intermetallic BaPd (Cmcm, #63) (structure optimized with r2SCAN, axes chosen so that b > c > a) was studied in PBEsol + Boltzmann transport with a constant relaxation time (remark: the same calculation in r2SCAN missed its lab check on Hall coefficients for a constant mean free path; the mean Hall coefficient's sign depends on the scattering that is assumed; so anisotropic that a polycrystal's value can lie far from the mean), where its ordinary Hall coefficient for B ∥ a and ωcτ ≪ 1 at 295 K (RH < 0 for electrons) equals 20.5 ×10⁻¹⁰ m³/C, its 295 K ordinary Hall coeff. (low field, B along b, − for electrons, + for holes) equals 13.2 ×10⁻¹⁰ m³/C, its weak-field ordinary Hall constant at 295 K for a c-axis field (positive if hole-like) equals -75.0 ×10⁻¹⁰ m³/C and its direction-averaged ordinary low-field Hall coefficient RH at 295 K (negative for electrons) equals -13.8 ×10⁻¹⁰ m³/C.
Within r²SCAN + Boltzmann transport with electron-phonon scattering, intermetallic ScAg2 (I4/mmm, #139) (remark: this method missed its lab check on Hall coefficients for a constant mean free path) is found to have an ordinary Hall coefficient for B ∥ a and ωcτ ≪ 1 at 295 K (RH < 0 for electrons) of -2.54 ×10⁻¹⁰ m³/C, a weak-field ordinary Hall constant at 295 K for a c-axis field (positive if hole-like) of 1.75 ×10⁻¹⁰ m³/C, a direction-averaged ordinary low-field Hall coefficient RH at 295 K (negative for electrons) of -1.11 ×10⁻¹⁰ m³/C and a lattice-scattering-limited Hall mobility at 295 K based on averages over directions of 12 cm²/(V s).
TaRuP (tantalum ruthenium phosphide) (Pnma, #62) (geometry optimized at the r²SCAN level, axis convention b < a < c) was studied in LAK + Boltzmann transport with a constant mean free path (remark: the same calculation in r2SCAN missed its lab check; a component's sign depends on the scattering that is assumed; so anisotropic that a polycrystal's value can lie far from the mean), where its ordinary Hall coefficient for B ∥ a and ωcτ ≪ 1 at 295 K (RH < 0 for electrons) equals 9.04 ×10⁻¹⁰ m³/C, its 295 K ordinary Hall coeff. (low field, B along b, − for electrons, + for holes) equals -2.29 ×10⁻¹⁰ m³/C, its weak-field ordinary Hall constant at 295 K for a c-axis field (positive if hole-like) equals -9.77 ×10⁻¹⁰ m³/C and its direction-averaged ordinary low-field Hall coefficient RH at 295 K (negative for electrons) equals -1.00 ×10⁻¹⁰ m³/C.
Pd3TlH (palladium thallium hydride) (Pm-3m, #221) (r2SCAN-relaxed structure) was studied in LAK + Boltzmann transport with a constant mean free path (remark: the same calculation in r2SCAN missed its lab check; the mean Hall coefficient's sign depends on the scattering that is assumed), where its 295 K ordinary Hall coeff. (low field, − for electrons, + for holes) equals -1.20 ×10⁻¹⁰ m³/C.
Within r²SCAN + Boltzmann transport with a constant mean free path, intermetallic KAu4In6 (P-6m2, #187) (r2SCAN-relaxed structure) (remark: this method missed its lab check) is found to have an ordinary Hall coefficient for B ∥ a and ωcτ ≪ 1 at 295 K (RH < 0 for electrons) of 1.70 ×10⁻¹⁰ m³/C, a weak-field ordinary Hall constant at 295 K for a c-axis field (positive if hole-like) of 8.20 ×10⁻¹⁰ m³/C and a direction-averaged ordinary low-field Hall coefficient RH at 295 K (negative for electrons) of 3.86 ×10⁻¹⁰ m³/C.
Within r²SCAN + spin-orbit coupling + Boltzmann transport with a constant relaxation time, YRh3C (yttrium rhodium carbide) (Pm-3m, #221) (r2SCAN-relaxed structure) (remark: the same calculation in r2SCAN missed its lab check on Hall coefficients for a constant mean free path; the mean Hall coefficient's sign depends on the scattering that is assumed) is found to have a 295 K ordinary Hall coeff. (low field, − for electrons, + for holes) of 43.3 ×10⁻¹⁰ m³/C.
diniobium carbide (P-3m1, #164) (r2SCAN-relaxed structure) was studied in PBEsol + Boltzmann transport with a constant mean free path (remark: the same calculation in r2SCAN missed its lab check; the lattice has imaginary phonons at 295 K in one or more functionals), where its ordinary Hall coefficient for B ∥ a and ωcτ ≪ 1 at 295 K (RH < 0 for electrons) equals -6.64 ×10⁻¹⁰ m³/C, its weak-field ordinary Hall constant at 295 K for a c-axis field (positive if hole-like) equals -3.49 ×10⁻¹⁰ m³/C and its direction-averaged ordinary low-field Hall coefficient RH at 295 K (negative for electrons) equals -5.59 ×10⁻¹⁰ m³/C.
Within PBEsol + Boltzmann transport with a constant relaxation time, Y3Cu4Sn4 (Immm) (r2SCAN structure, axes a < b < c) (remark: the same calculation in r2SCAN missed its lab check on Hall coefficients for a constant mean free path; so anisotropic that a polycrystal's value can lie far from the mean) is found to have an ordinary Hall coefficient for B ∥ a and ωcτ ≪ 1 at 295 K (RH < 0 for electrons) of 7.17 ×10⁻¹⁰ m³/C, a 295 K ordinary Hall coeff. (low field, B along b, − for electrons, + for holes) of -0.232 ×10⁻¹⁰ m³/C, a weak-field ordinary Hall constant at 295 K for a c-axis field (positive if hole-like) of 12.2 ×10⁻¹⁰ m³/C and a direction-averaged ordinary low-field Hall coefficient RH at 295 K (negative for electrons) of 6.40 ×10⁻¹⁰ m³/C.
Within HSE06 + Boltzmann transport with a constant relaxation time, intermetallic CaAuAl (Pnma, #62) (geometry optimized at the r²SCAN level, axis convention b < a < c) (remark: the same calculation in r2SCAN missed its lab check on Hall coefficients for a constant mean free path) is found to have an ordinary Hall coefficient for B ∥ a and ωcτ ≪ 1 at 295 K (RH < 0 for electrons) of 2.56 ×10⁻¹⁰ m³/C, a 295 K ordinary Hall coeff. (low field, B along b, − for electrons, + for holes) of -1.69 ×10⁻¹⁰ m³/C, a weak-field ordinary Hall constant at 295 K for a c-axis field (positive if hole-like) of 1.96 ×10⁻¹⁰ m³/C and a direction-averaged ordinary low-field Hall coefficient RH at 295 K (negative for electrons) of 0.940 ×10⁻¹⁰ m³/C.
intermetallic Hf2Cd (I4/mmm, #139) (r2SCAN-relaxed structure) was studied in PBEsol + Boltzmann transport with a constant mean free path (remark: the same calculation in r2SCAN missed its lab check; a component's sign depends on the scattering that is assumed), where its ordinary Hall coefficient for B ∥ a and ωcτ ≪ 1 at 295 K (RH < 0 for electrons) equals 8.15 ×10⁻¹⁰ m³/C, its weak-field ordinary Hall constant at 295 K for a c-axis field (positive if hole-like) equals -2.61 ×10⁻¹⁰ m³/C and its direction-averaged ordinary low-field Hall coefficient RH at 295 K (negative for electrons) equals 4.56 ×10⁻¹⁰ m³/C.
Within PBEsol + Boltzmann transport with a constant relaxation time, intermetallic In2Bi (P63/mmc, #194) (r2SCAN-relaxed structure) (remark: the same calculation in r2SCAN missed its lab check on Hall coefficients for a constant mean free path; without dispersion, so weakly bound layers or chains may lie too far apart; a component's sign depends on the scattering that is assumed) is found to have an ordinary Hall coefficient for B ∥ a and ωcτ ≪ 1 at 295 K (RH < 0 for electrons) of -3.83 ×10⁻¹⁰ m³/C, a weak-field ordinary Hall constant at 295 K for a c-axis field (positive if hole-like) of 0.130 ×10⁻¹⁰ m³/C and a direction-averaged ordinary low-field Hall coefficient RH at 295 K (negative for electrons) of -2.51 ×10⁻¹⁰ m³/C.
NaPt3O4 (sodium platinum oxide) (Pm-3n, #223) (r2SCAN-relaxed structure) was studied in r²SCAN + Boltzmann transport with a constant relaxation time (remark: this method missed its lab check on Hall coefficients for a constant mean free path), where its 295 K ordinary Hall coeff. (low field, − for electrons, + for holes) equals 1.24 ×10⁻¹⁰ m³/C.
Pt3Sb2 (Ibam) (r2SCAN structure, axes c < a < b) was studied in r²SCAN + Boltzmann transport with a constant mean free path (remark: this method missed its lab check; the mean Hall coefficient's sign depends on the scattering that is assumed; the bands' parts of the mean Hall coefficient nearly cancel, so unequal scattering could change even its sign), where its ordinary Hall coefficient for B ∥ a and ωcτ ≪ 1 at 295 K (RH < 0 for electrons) equals -0.731 ×10⁻¹⁰ m³/C, its 295 K ordinary Hall coeff. (low field, B along b, − for electrons, + for holes) equals -1.15 ×10⁻¹⁰ m³/C, its weak-field ordinary Hall constant at 295 K for a c-axis field (positive if hole-like) equals -2.22 ×10⁻¹⁰ m³/C and its direction-averaged ordinary low-field Hall coefficient RH at 295 K (negative for electrons) equals -1.36 ×10⁻¹⁰ m³/C.
shandite-type Pb2Rh3Se2 (r2SCAN-relaxed structure) was studied in r²SCAN + spin-orbit coupling + Boltzmann transport with a constant relaxation time (remark: the same calculation in r2SCAN missed its lab check on Hall coefficients for a constant mean free path; the mean Hall coefficient's sign depends on the scattering that is assumed), where its ordinary Hall coefficient for B ∥ a and ωcτ ≪ 1 at 295 K (RH < 0 for electrons) equals 3.48 ×10⁻¹⁰ m³/C, its weak-field ordinary Hall constant at 295 K for a c-axis field (positive if hole-like) equals 7.17 ×10⁻¹⁰ m³/C and its direction-averaged ordinary low-field Hall coefficient RH at 295 K (negative for electrons) equals 4.71 ×10⁻¹⁰ m³/C.
Within HSE06 + Boltzmann transport with a constant relaxation time, rock-salt scandium phosphide (Fm-3m, #225) (r2SCAN-relaxed structure) (remark: the same calculation in r2SCAN missed its lab check on Hall coefficients for a constant mean free path; the mean Hall coefficient's sign depends on the scattering that is assumed) is found to have a 295 K ordinary Hall coeff. (low field, − for electrons, + for holes) of 0.375 ×10⁻¹⁰ m³/C.
Within PBEsol + Boltzmann transport with a constant relaxation time, CaRh2Si2 (calcium rhodium silicide) (I4/mmm, #139) (r2SCAN-relaxed structure) (remark: the same calculation in r2SCAN missed its lab check on Hall coefficients for a constant mean free path; the mean Hall coefficient's sign depends on the scattering that is assumed) is found to have an ordinary Hall coefficient for B ∥ a and ωcτ ≪ 1 at 295 K (RH < 0 for electrons) of 3.40 ×10⁻¹⁰ m³/C, a weak-field ordinary Hall constant at 295 K for a c-axis field (positive if hole-like) of -0.623 ×10⁻¹⁰ m³/C and a direction-averaged ordinary low-field Hall coefficient RH at 295 K (negative for electrons) of 2.06 ×10⁻¹⁰ m³/C.
Within HSE06 + Boltzmann transport with a constant mean free path, intermetallic KHg (P-1, #2) (relaxed using the r2SCAN functional, a the shortest axis and c the longest) (remark: the same calculation in r2SCAN missed its lab check; a component's sign depends on the scattering that is assumed; so anisotropic that a polycrystal's value can lie far from the mean) is found to have a direction-averaged ordinary low-field Hall coefficient RH at 295 K (negative for electrons) of -3.31 ×10⁻¹⁰ m³/C.
Rh5Mg2GeB2 (P4/mbm, #127) (r2SCAN-relaxed structure) was studied in r²SCAN + spin-orbit coupling + Boltzmann transport with a constant mean free path (remark: the same calculation in r2SCAN missed its lab check), where its ordinary Hall coefficient for B ∥ a and ωcτ ≪ 1 at 295 K (RH < 0 for electrons) equals 11.4 ×10⁻¹⁰ m³/C, its weak-field ordinary Hall constant at 295 K for a c-axis field (positive if hole-like) equals 10.2 ×10⁻¹⁰ m³/C and its direction-averaged ordinary low-field Hall coefficient RH at 295 K (negative for electrons) equals 11.0 ×10⁻¹⁰ m³/C.
Within HSE06 + Boltzmann transport with a constant mean free path, intermetallic La3Pt4 (R-3, #148) (r2SCAN-relaxed structure) (remark: the same calculation in r2SCAN missed its lab check; the mean Hall coefficient's sign depends on the scattering that is assumed) is found to have an ordinary Hall coefficient for B ∥ a and ωcτ ≪ 1 at 295 K (RH < 0 for electrons) of -4.04 ×10⁻¹⁰ m³/C, a weak-field ordinary Hall constant at 295 K for a c-axis field (positive if hole-like) of 4.98 ×10⁻¹⁰ m³/C and a direction-averaged ordinary low-field Hall coefficient RH at 295 K (negative for electrons) of -1.03 ×10⁻¹⁰ m³/C.
Within r²SCAN + Boltzmann transport with a constant relaxation time, intermetallic LuRhSn (P-62m, #189) (r2SCAN-relaxed structure) (remark: this method missed its lab check on Hall coefficients for a constant mean free path) is found to have an ordinary Hall coefficient for B ∥ a and ωcτ ≪ 1 at 295 K (RH < 0 for electrons) of 1.73 ×10⁻¹⁰ m³/C, a weak-field ordinary Hall constant at 295 K for a c-axis field (positive if hole-like) of 9.60 ×10⁻¹⁰ m³/C and a direction-averaged ordinary low-field Hall coefficient RH at 295 K (negative for electrons) of 4.35 ×10⁻¹⁰ m³/C.
Within r²SCAN + Boltzmann transport with a constant relaxation time, Ca4Rh3H12 (calcium rhodium hydride) (Im-3m, #229) (r2SCAN-relaxed structure) (remark: this method missed its lab check on Hall coefficients for a constant mean free path; the mean Hall coefficient's sign depends on the scattering that is assumed) is found to have a 295 K ordinary Hall coeff. (low field, − for electrons, + for holes) of 0.404 ×10⁻¹⁰ m³/C.
Within r²SCAN + Boltzmann transport with a constant mean free path, intermetallic Li2AgSn2 (I41/amd, #141) (r2SCAN-relaxed structure) (remark: this method missed its lab check) is found to have an ordinary Hall coefficient for B ∥ a and ωcτ ≪ 1 at 295 K (RH < 0 for electrons) of 8.39 ×10⁻¹⁰ m³/C, a weak-field ordinary Hall constant at 295 K for a c-axis field (positive if hole-like) of 5.11 ×10⁻¹⁰ m³/C and a direction-averaged ordinary low-field Hall coefficient RH at 295 K (negative for electrons) of 7.30 ×10⁻¹⁰ m³/C.
Within r²SCAN + spin-orbit coupling + Boltzmann transport with a constant relaxation time, IrCuB (Fdd2) (r2SCAN structure, axes c < a < b) (remark: the same calculation in r2SCAN missed its lab check on Hall coefficients for a constant mean free path) is found to have an ordinary Hall coefficient for B ∥ a and ωcτ ≪ 1 at 295 K (RH < 0 for electrons) of 1.45 ×10⁻¹⁰ m³/C, a 295 K ordinary Hall coeff. (low field, B along b, − for electrons, + for holes) of -4.29 ×10⁻¹⁰ m³/C, a weak-field ordinary Hall constant at 295 K for a c-axis field (positive if hole-like) of 3.89 ×10⁻¹⁰ m³/C and a direction-averaged ordinary low-field Hall coefficient RH at 295 K (negative for electrons) of 0.351 ×10⁻¹⁰ m³/C.
intermetallic Zr2Rh (I4/mcm, #140) (r2SCAN-relaxed structure) was studied in r²SCAN + Boltzmann transport with a constant mean free path (remark: this method missed its lab check; the lattice has imaginary phonons at 295 K in one or more functionals; the bands' parts of the mean Hall coefficient nearly cancel, so unequal scattering could change even its sign), where its ordinary Hall coefficient for B ∥ a and ωcτ ≪ 1 at 295 K (RH < 0 for electrons) equals 1.15 ×10⁻¹⁰ m³/C, its weak-field ordinary Hall constant at 295 K for a c-axis field (positive if hole-like) equals -1.26 ×10⁻¹⁰ m³/C and its direction-averaged ordinary low-field Hall coefficient RH at 295 K (negative for electrons) equals 0.349 ×10⁻¹⁰ m³/C.
Hf9Ni11 (I4/m) (r2SCAN structure) was studied in PBEsol + Boltzmann transport with a constant mean free path (remark: the same calculation in r2SCAN missed its lab check), where its ordinary Hall coefficient for B ∥ a and ωcτ ≪ 1 at 295 K (RH < 0 for electrons) equals 1.96 ×10⁻¹⁰ m³/C, its weak-field ordinary Hall constant at 295 K for a c-axis field (positive if hole-like) equals 7.31 ×10⁻¹⁰ m³/C and its direction-averaged ordinary low-field Hall coefficient RH at 295 K (negative for electrons) equals 3.74 ×10⁻¹⁰ m³/C.
Heusler InNi2Mg (r2SCAN-relaxed structure) was studied in r²SCAN + Boltzmann transport with a constant mean free path (remark: this method missed its lab check; the mean Hall coefficient's sign depends on the scattering that is assumed; the bands' parts of the mean Hall coefficient nearly cancel, so unequal scattering could change even its sign), where its 295 K ordinary Hall coeff. (low field, − for electrons, + for holes) equals 0.092 ×10⁻¹⁰ m³/C.
BaAg2 (P6/mmm) (r2SCAN structure) was studied in r²SCAN + Boltzmann transport with a constant mean free path (remark: this method missed its lab check), where its ordinary Hall coefficient for B ∥ a and ωcτ ≪ 1 at 295 K (RH < 0 for electrons) equals -7.90 ×10⁻¹⁰ m³/C, its weak-field ordinary Hall constant at 295 K for a c-axis field (positive if hole-like) equals -7.10 ×10⁻¹⁰ m³/C and its direction-averaged ordinary low-field Hall coefficient RH at 295 K (negative for electrons) equals -7.63 ×10⁻¹⁰ m³/C.
intermetallic La2Pd2In (P4/mbm, #127) (r2SCAN-relaxed structure) was studied in PBEsol + Boltzmann transport with a constant relaxation time (remark: the same calculation in r2SCAN missed its lab check on Hall coefficients for a constant mean free path; the mean Hall coefficient's sign depends on the scattering that is assumed), where its ordinary Hall coefficient for B ∥ a and ωcτ ≪ 1 at 295 K (RH < 0 for electrons) equals -1.65 ×10⁻¹⁰ m³/C, its weak-field ordinary Hall constant at 295 K for a c-axis field (positive if hole-like) equals -0.279 ×10⁻¹⁰ m³/C and its direction-averaged ordinary low-field Hall coefficient RH at 295 K (negative for electrons) equals -1.19 ×10⁻¹⁰ m³/C.
CrB-type yttrium monosilicide (at the r2SCAN equilibrium geometry, lattice constants ordered c < a < b) was studied in HSE06 + Boltzmann transport with a constant mean free path (remark: the same calculation in r2SCAN missed its lab check; so anisotropic that a polycrystal's value can lie far from the mean), where its ordinary Hall coefficient for B ∥ a and ωcτ ≪ 1 at 295 K (RH < 0 for electrons) equals 0.226 ×10⁻¹⁰ m³/C, its 295 K ordinary Hall coeff. (low field, B along b, − for electrons, + for holes) equals 2.23 ×10⁻¹⁰ m³/C, its weak-field ordinary Hall constant at 295 K for a c-axis field (positive if hole-like) equals 0.620 ×10⁻¹⁰ m³/C and its direction-averaged ordinary low-field Hall coefficient RH at 295 K (negative for electrons) equals 1.02 ×10⁻¹⁰ m³/C.
intermetallic LiRhSn4 (I4/mcm, #140) (r2SCAN-relaxed structure) was studied in r²SCAN + Boltzmann transport with a constant mean free path (remark: this method missed its lab check; a component's sign depends on the scattering that is assumed; may not be converged; the bands' parts of the mean Hall coefficient nearly cancel, so unequal scattering could change even its sign; so anisotropic that a polycrystal's value can lie far from the mean), where its ordinary Hall coefficient for B ∥ a and ωcτ ≪ 1 at 295 K (RH < 0 for electrons) equals -3.63 ×10⁻¹⁰ m³/C, its weak-field ordinary Hall constant at 295 K for a c-axis field (positive if hole-like) equals 5.82 ×10⁻¹⁰ m³/C and its direction-averaged ordinary low-field Hall coefficient RH at 295 K (negative for electrons) equals -0.481 ×10⁻¹⁰ m³/C.
Within LAK + Boltzmann transport with a constant relaxation time, intermetallic YPdPb (P-62m, #189) (r2SCAN-relaxed structure) (remark: the same calculation in r2SCAN missed its lab check on Hall coefficients for a constant mean free path; so anisotropic that a polycrystal's value can lie far from the mean) is found to have an ordinary Hall coefficient for B ∥ a and ωcτ ≪ 1 at 295 K (RH < 0 for electrons) of -0.237 ×10⁻¹⁰ m³/C, a weak-field ordinary Hall constant at 295 K for a c-axis field (positive if hole-like) of 24.5 ×10⁻¹⁰ m³/C and a direction-averaged ordinary low-field Hall coefficient RH at 295 K (negative for electrons) of 8.00 ×10⁻¹⁰ m³/C.
Within HSE06 + Boltzmann transport with a constant relaxation time, CaAu2Ge2 (calcium gold germanide) (I4/mmm, #139) (r2SCAN-relaxed structure) (remark: the same calculation in r2SCAN missed its lab check on Hall coefficients for a constant mean free path) is found to have an ordinary Hall coefficient for B ∥ a and ωcτ ≪ 1 at 295 K (RH < 0 for electrons) of 0.964 ×10⁻¹⁰ m³/C, a weak-field ordinary Hall constant at 295 K for a c-axis field (positive if hole-like) of -0.406 ×10⁻¹⁰ m³/C and a direction-averaged ordinary low-field Hall coefficient RH at 295 K (negative for electrons) of 0.507 ×10⁻¹⁰ m³/C.